First-principles data

We ran HSE06 hybrid DFT on an O vacancy near the interface of m-HfO2(001) on a-SiO2 (interface 1, 1.5 Å deep in the monoclinic HfO2) (remark: one site in one model; the defect moves or rebonds away from this site; its rebonding leaves an atom further out short of a bond; this method missed its lab check) and found that its height of the +2/0 charge-state transition level above the valence band maximum of monoclinic HfO2 is 4.01 eV and its height of the 0/-2 charge-state transition level above the valence band maximum of monoclinic HfO2 is 5.44 eV.